First-principles data

compound & space group & system & functional & remark & E$_{seg}$ (hexagonal stacking, 1.2 Å from the fault midplane toward the cation face) [eV] & site energy at 2.1 Å from the fault center toward the anion face (cubic stacking) [eV] & E$_{seg}$ (cubic stacking, 4.5 Å from the fault midplane toward the cation face) [eV] & site energy at 5.3 Å from the fault center toward the anion face (cubic stacking) [eV] \\
\hline
cubic GaAs & F$\bar{4}$3m & Se_As at the (111) CTB, rotational twin, q = +1, referenced to the corresponding bulk site on the polar fault's low-energy side & r2SCAN (VASP) & not checked against measurements; uncertain by about 0.005 eV from the potential step across the fault & -0.025 & -0.006 & 0.002 & 0.000 \\